marshite (CuI) | r²SCAN+rVV10 | mean Bader basin volume (Cu): 16.4 Å³ | mean Bader basin volume (I): 37.1 Å³
RbNaZn2Br6 (space group C2/c, #15) | r²SCAN+rVV10 | distance to the next valence band: 0.00 eV
Sc3IrAl3Si2 (space group P-62m, #189) | DFT (r2SCAN) | states at the Fermi level per eV per atom of its element (Sc 3d): 0.50 | states at the Fermi level per eV per atom of its element (Ir 5d): 0.22 | states at the Fermi level per eV per atom of its element (Al 3p): 0.13 | states at the Fermi level per eV per atom of its element (Si 3p): 0.065
SrAg2Si2 (space group I4/mmm, #139) | DFT (r2SCAN) | states at the Fermi level: 0.28 per eV per atom
Ni13ZnGe8 (space group P3_121, #152) | DFT (r2SCAN) | electrons per atom (filled shells, Ge 4p): 3.1 | band centre from the Fermi level (filled shells, Ge 4p): -4.65 eV
CaCe2Te4 (space group I-42d) | r²SCAN+rVV10 | net magnetic moment: 0.00 μB per atom
Nb3P6TeO24 (space group R3, #146) | DFT (r2SCAN) | hole mass (in the ab plane): 20 m_e | hole mass (along c): 8.1 m_e
FeCo5Pt6 (space group Immm, #71) | DFT (r2SCAN) | states at the Fermi level: 0.71 per eV per atom
RuRhZnSb (space group F-43m, #216) | DFT (r2SCAN) | plasma frequency: 4.37 eV | rms Fermi velocity: 4.97 ×10⁵ m/s | resistivity times mean free path: 16.8 ×10⁻¹⁶ Ω m²
Mn2FeMoO6 (space group P1, #1) | r²SCAN+U shifted to the HSE06 gap | refractive index at 589 nm (at 55° from b): 2.53 | refractive index at 589 nm (at 31° from c): 2.61 | refractive index at 589 nm (at 19° from a): 3.08
C12H14N2O (space group P-1) | r²SCAN+rVV10 | hole mass (at 5° from [10−1]): 8.0 m_e | hole mass (at 4° from b): 18 m_e
BaRh4Sb12 (space group Im-3, #204) | r²SCAN+rVV10 | nearest neighbours (Rh–Sb): 2.65 Å | nearest neighbours (Ba–Sb): 3.55 Å